Simulation summary

gas-phase reaction NbPhF4 → NbF4 + Ph by a collision-limit estimate on CCSD(T)//PBE0-D3(BJ) (remark: not checked against measurements) => common logarithm of an upper bound on the high-pressure-limit rate constant in s⁻¹ at 200 °C -11.4, common logarithm of an upper bound on the high-pressure-limit rate constant in s⁻¹ at 300 °C -6.0, common logarithm of an upper bound on the high-pressure-limit rate constant in s⁻¹ at 400 °C -2.2
the gas-phase abstraction SiH(N(CH3)2)3 + H → Si(N(CH3)2)3 + H2 by ωB97M-V//ωB97X-D3(BJ) (remark: this method missed its lab check on activation energies; part of the path wasn't followed, so the barrier may be higher) => activation enthalpy at 298 K relative to the separated reactants on the doublet surface 10.5 kJ mol⁻¹
Mo (Im-3m), solute In on the (110) surface, unreconstructed, with the step along [1-11], on the vicinal (5 4 -1) surface with terraces 11.5 Å wide, one In per 8.1 Å of step, with In as an adatom on the terrace by DFT-PBEsol => Δz above the unrelaxed top layer of the terrace 2.19 Å, minimum In-Mo distance 2.78 Å
amorphous SiO2 with 4.1×10¹⁴ OH/cm², reaction O-H* + HfCp2Me2 → O-Hf(C5H5)2Me* + CH4 (HfCp2Me2 = bis(cyclopentadienyl)dimethylhafnium), cell footprint 1.45 nm², gas pressure set to 10 Pa by transition-state theory on HSE06-D3(BJ)//r²SCAN+rVV10 (remark: r2SCAN+rVV10 missed its lab check on sticking probabilities; a lower path may exist; one patch of a glass that a learned potential made; the slab has a lower form) => k_B T² d ln k/dT for the reaction from the adsorbed state at 250 °C 0.43 eV, common logarithm of the forward reaction rate coefficient (per second, from the adsorbed state) at 250 °C 8.3, log10 of the reverse rate constant in s⁻¹ at 250 °C -7.3, decadic logarithm of the reaction probability per incident molecule at 250 °C 0.0
0.25 ML O(fcc)/Ir(111)-(2×2), I atom (in HfI3; bonded to Hf, and to Ir of the surface; one of 2 alike) of reacted HfI4 (split into HfI3 (on Ir and O) and I (on Ir)), at a coverage of 0.98/nm² by r²SCAN ΔSCF on r²SCAN+rVV10 geometries (remark: its lab check passed, but had no case like this; other products may be lower) => E_B(I 3d5/2) (E_F = 0, calibrated to one experimental line) 619.01 eV
β-Si3N4 (P63/m), Vac_N center, minimum-energy configuration at every charge state by DFT-HSE06 (remark: the supercell may bias an open shell's anisotropy; its two charges lie on unlike sites or axes; not checked against measurements) => ε(0/-1) − E_VBM at ΔV/V = -1.5% (hydrostatic) 2.986 eV, ε(0/-1) − E_VBM at ΔV/V = +1.5% (hydrostatic) 3.015 eV, CTL (0/-1) referenced to the valence band edge, +2% in-plane biaxial strain on (001) 3.528 eV, ε(0/-1) − E_VBM for the lowest-energy orientation under [100] uniaxial stress at -1% strain 2.976 eV
carbon interstitial in an asymmetric Σ27 CSL boundary of fcc copper, misorientation angle 35.4°, boundary planes (1 -4 1)/(-11 -4 5), 65 sites prescreened with a machine-learned potential, this one at rank 59 from the most stable, 1.23 solute atoms per square nanometre by PBEsol + Landauer transport (remark: the same calculation in r2SCAN missed its lab check on pure metals' clean boundaries) => increase in resistance-area product over the clean boundary 0.148 fΩ m², resistance–area product (RA) 0.316 fΩ m², average electron reflection coefficient 26.3 %, ballistic Landauer conductance per unit area 0.8348 ×10¹⁵ S/m²
In-Zn-O in the amorphous phase (In:Zn at. ratio 1:2), In atom (bonded to 6 O; 2.82 Å from the defect) at interstitial H (charge +1; as a hydroxyl; nearest metals Zn at 2.3 Å, In at 2.6 Å, In at 2.8 Å, In at 2.9 Å and Zn at 3.2 Å) by DFT-r2SCAN (remark: not checked against measurements; a learned potential made the glass; without the cell's charged background, about 0.2 eV higher per unit of positive charge; with the core hole its sign may differ) => initial-state contribution to the In 1s binding energy shift from the average over In atoms in the defect-free film 0.08 eV, ΔE_B(In 1s, initial state) with respect to the same site in the defect-free cell 0.27 eV
dissociation of adsorbed TiHNF into adsorbed TiNF and H on the N/Ti-terminated TiN(100) surface by r²SCAN+rVV10//rev-vdW-DF2 (remark: the same calculation in rev-vdW-DF2 missed its lab check) => barrier height from the adsorbed reactant to the transition state 1.75 eV
GaMe3 adsorbed on bare amorphous InGaZnO4, coverage 0.86 per nm², reacted: split into GaC2H6 (on O) and CH3 (on Ga), 1 Ga-C bond opened by HSE06-D3//r²SCAN+rVV10 (remark: not checked against measurements; one small patch, and a learned potential made the glass; other products may be lower) => E_ads for reactive adsorption from the gas phase (negative if exothermic) -2.62 eV
amorphous In-Zn oxide (In:Zn = 2:1), In atom (with a share of the trapped electrons; neighbours O at 2.16, 2.16 and 2.18 Å; nearest metal Zn at 2.70 Å; 1.69 Å from the defect) at an O vacancy (charge 0; the missing O was bonded to 2 In and 2 Zn; nearest metals In at 1.7 Å, Zn at 2.2 Å, In at 2.4 Å, Zn at 2.6 Å and Zn at 3.3 Å) by DFT-r2SCAN (remark: such values missed their lab check, which had only other elements; a learned potential made the glass; the sign means little, as η is near 1) => ¹¹⁵In quadrupole coupling C_Q (eQV_zz/h) 245 MHz, η_Q 0.87
Ru(0001) with a quarter monolayer of atomic oxygen adsorbed at hcp hollows in a (2×2) arrangement, C atom (bonded to H, 2 C and Ru; one of 5 alike) of intact adsorbed RuCpEt(CO)2, at a coverage of 0.99/nm² by PBEsol ΔSCF on r²SCAN+rVV10 geometries (remark: not checked against measurements; at best metastable, as a reacted form is lower) => core-level C 1s binding-energy shift (relative to C bonded to H, 2 C and Ru in gaseous RuCpEt(CO)2, after adding the adsorbate-free surface's work function) -0.66 eV
4H-SiC (P63mc), Be_C center, quasi-cubic C site, spin moment 1 μB in charge state -1 and 0 μB in charge state -2 by DD-r²SCAN (remark: the same atoms are lower as another defect) => generalised configuration coordinate offset ΔQ between the -1 and -2 charge states 0.99 amu^½ Å, maximum displacement of any atom between the q = -1 and q = -2 geometries 0.08 Å
amorphous Al2O3 with 7.2×10¹⁴ OH/cm², reaction O-H* + Hf(MeCp)2Me2 → O-Hf(MeCp)2Me* + CH4 (Hf(MeCp)2Me2 = dimethylbis(methylcyclopentadienyl)hafnium), cell footprint 2.22 nm², gas pressure set to 10 Pa by transition-state theory on HSE06-D3(BJ)//r²SCAN+rVV10 (remark: r2SCAN+rVV10 missed its lab check on sticking probabilities; one patch of a glass that a learned potential made; the slab has a lower form) => log10 of the reverse rate constant in s⁻¹ at 250 °C -9.2, decadic logarithm of the reaction probability per incident molecule at 250 °C -0.1
BN (F-43m), W on B's site, neutral, 1 unpaired electron by PBEsol (partly with r²SCAN force constants) + T-matrix and Boltzmann transport (remark: the same calculation in r2SCAN missed its lab check; leaves out scattering by the defect's spin or reorientation; from a small supercell, whose images affect the defect strongly; the force constants are rough; sensitive to a small gap between the defect's levels) => 300 K lattice thermal conductivity at a defect density of 1E17 cm-3 863 W/mK, κ_lat(300 K) at a defect concentration of 1×10¹⁸ cm⁻³ 827 W/mK, lattice heat conductivity for 1 × 10¹⁹ defects per cubic centimeter at 300 K 644 W/mK, κ_ph (T = 300 K, N_def = 1 × 10²⁰ cm⁻³) 264 W/mK, κ_lat(300 K) at a defect concentration of 1×10²¹ cm⁻³ 54.2 W/mK
amorphous WO3 with an OH density of 4.1 nm⁻², as a model of native W oxide, reaction O-H* + RuCp2 → O-Ru(C5H5)* + CpH (RuCp2 = bis(cyclopentadienyl)ruthenium), cell footprint 1.46 nm², gas pressure set to 10 Pa by transition-state theory on rev-vdW-DF2//r²SCAN+rVV10 (remark: this method missed its lab check on sticking probabilities; an approximate top, which may be no true saddle; one patch of a glass that a learned potential made; other bonds change too; with estimated vibrations) => log10 of the net rate per site in s⁻¹ at 150 °C, ignoring competing reactions -3.6, log10 of the net rate per site in s⁻¹ at 250 °C, ignoring competing reactions -2.9, log10 of the net rate per site in s⁻¹ at 350 °C, ignoring competing reactions -2.4, log10 of the net rate per site in s⁻¹ at 450 °C, ignoring competing reactions -2.0
Ga8CoLu2 (P4/mmm), crystal structure from r2SCAN by r²SCAN + Boltzmann transport with a constant mean free path (remark: this method missed its lab check; so anisotropic that a polycrystal's value can lie far from the mean) => 295 K ordinary Hall coeff. (low field, B along a, − for electrons, + for holes) -2.68 ×10⁻¹⁰ m³/C, normal Hall coefficient at 295 K in a weak magnetic field parallel to c (negative for n-type conduction) -3.26 ×10⁻¹⁰ m³/C, direction-averaged ordinary low-field Hall coefficient R_H at 295 K (negative for electrons) -2.87 ×10⁻¹⁰ m³/C
amorphous oxide with a metal composition of In:Ga:Zn = 1:1:2, O atom (bonded to 2 In and 1 Zn; 2.68 Å from the defect) at interstitial H (charge +1; as a hydroxyl; nearest metals Zn at 2.2 Å, Zn at 2.5 Å, Zn at 2.5 Å, In at 2.7 Å and Zn at 3.1 Å) by HSE06 on r²SCAN geometries (remark: such values missed their lab check; a learned potential made the glass) => ¹⁷O quadrupolar coupling constant C_Q 5.09 MHz
Y+Ta co-substituted ZrO2 with the tetragonal P42/nmc structure (cation-site fractions: 6.25% Y, 6.25% Ta), stress-free, Zr28Y2Ta2O64 SQS supercell, one configuration by r²SCAN+rVV10 => effective coordination number around O 3.2, d_mean(O), bond length 2.146 Å
the gas-phase reaction NbBr5 + H2O → NbBr4(OH) + HBr by transition-state theory on r²SCAN-D4//PBE0-D3(BJ) (remark: not checked against measurements; the barrier from the reactants' complex may be much higher) => log10(k_obs/s⁻¹) under pseudo-first-order conditions, 100 Pa co-reactant, 200 °C 1.5, log10(k_obs/s⁻¹) under pseudo-first-order conditions, 100 Pa co-reactant, 300 °C 1.7, log10(k_obs/s⁻¹) under pseudo-first-order conditions, 100 Pa co-reactant, 400 °C 1.8
gas-phase reaction Zn(NH2)2 → Zn(NH2) + NH2 by a collision-limit estimate on CCSD(T)//PBE0-D3(BJ) (remark: not checked against measurements) => common logarithm of an upper bound on the high-pressure-limit rate constant in s⁻¹ at 200 °C -22.6, common logarithm of an upper bound on the high-pressure-limit rate constant in s⁻¹ at 300 °C -15.6, common logarithm of an upper bound on the high-pressure-limit rate constant in s⁻¹ at 400 °C -10.6
gas-phase electron-impact dissociative ionization OsS2 + e⁻ → S⁺ + OsS + 2e⁻ by PBE0-D3(BJ)//ωB97X-D3(BJ) (remark: not checked against measurements) => E_th (thermochemical, 0 K) 15.31 eV
ZrCl4 adsorbed on H-terminated Si(100)-(2×1) with one H per dimer atom, not dissociated, surface concentration 0.85E14 cm-2 by CCSD(T)-corrected RPA+rSE//r²SCAN+rVV10 (remark: not checked against measurements) => E_ads (negative for stable adsorption) -0.53 eV
amorphous HfO2 with 6.7×10¹⁴ OH/cm², dimethylbis(methylcyclopentadienyl)hafnium adsorbed on a full inhibitor layer of bis(dimethylamino)dimethylsilane (bound by SiMe2(NMe2)2 + H* → SiC4H12N* + C2H7N; 1.7 per nm²), 1.19 nm² of surface per supercell by r²SCAN+rVV10 (remark: not checked against measurements; crowded by its periodic images; one patch of a glass that a learned potential made) => non-dissociative adsorption energy (negative if bound) -0.67 eV
rutile (TiO2), Ag_Ti center, total magnetic moment 1 μB for q = -2 and 0 μB for q = -3 by HISS (remark: depends on the cell's size; such values missed their lab check) => emission bandwidth at 0 K for electron capture by a center of charge -2 0.55 eV
amorphous oxide with a metal composition of In:Ga:Zn = 3:1:1, In atom (neighbours O at 2.06, 2.10, 2.13 and 2.17 Å; H at 1.85 Å; nearest metal Ga at 3.10 Å; 1.85 Å from the defect) at an O vacancy holding one H (charge +1; as H on metal; the missing O was bonded to 2 In and 1 Zn; nearest metals In at 1.9 Å, In at 2.2 Å, Zn at 3.0 Å, Ga at 3.2 Å and In at 3.7 Å) by LAK on r²SCAN geometries (remark: such values missed their lab check, which had only other elements; a learned potential made the glass; includes a lasting rearrangement of the glass) => ¹¹⁵In quadrupole coupling C_Q (eQV_zz/h) 128 MHz, η_Q 0.84
Cd-doped tetragonal (P42/nmc) ZrO2 with Cd on 3.12% of cation sites and compensating vacancies on 1.56% of O sites, stress-free, Zr31CdO63 SQS supercell, one configuration by DFT-HSE06 (remark: not checked against measurements) => pseudocubic short-axis length 5.083 Å, intermediate axis length of the pseudocubic unit cell 5.083 Å, long-axis lattice parameter of the pseudocubic cell 5.196 Å
gas-phase dissociative electron attachment e⁻ + Al(NMe2)3 → Al(NMe2)2⁻ + NMe2 by r²SCAN-D4//ωB97X-D3(BJ) (remark: not checked against measurements) => E_th (thermochemical, 0 K) 2.59 eV
bare NiAl (110) substrate, Cl atom (bonded to Ga) of intact adsorbed GaCl3, at a coverage of 1.08/nm² by RPBE ΔSCF on r²SCAN+rVV10 geometries (remark: its lab check passed, but had no case like this; at best metastable, as a reacted form is lower) => E_B(Cl 2p3/2) (E_F = 0, calibrated to one experimental line) 198.30 eV
hydroxylated monoclinic ZrO2 (-111) surface with a bridging OH density of 4.5 nm⁻², reaction O-H* + Si(nPr)(OMe)3 → O-Si(nPr)(OMe)2* + MeOH (Si(nPr)(OMe)3 = trimethoxy(propyl)silane), 1.33 nm² of surface per supercell by rev-vdW-DF2//r²SCAN+rVV10 (remark: r2SCAN+rVV10 missed its lab check on barriers; includes a rearrangement of the surface) => activation energy from the adsorbed state 0.42 eV
ferroelectric Pca2_1 Hf0.5Zr0.5O2(001) film sandwiched between Rh(110) electrodes under short-circuit conditions, film thickness 8 cation planes, chemically ordered alloy, face-centered cubic rhodium strained in-plane to match the film, atomically sharp interfaces, single-domain state, P measured from cubic fluorite by r²SCAN+rVV10 (remark: not checked against measurements) => polarisation along the film normal at mid-thickness as a proportion of its bulk value 107 %
Ge(100)-(2×1), with one H on each dimer atom, etch step (*Ge)GeF3 + H2O(g) → *GeH + GeF3(OH)(g) (H2O breaking the last Ge-Ge back bond; once the site has reacted with 2 HF), 1.28 nm² cell by RPBE//r²SCAN+rVV10 (remark: not checked against measurements; may include the relief of strain in an etched pit) => energy of reaction for infinitely separated reactants and products 0.12 eV, ΔE_rxn from isolated reactants to adsorbed products (before desorption) 0.34 eV, desorption energy E_des of the volatile product -0.22 eV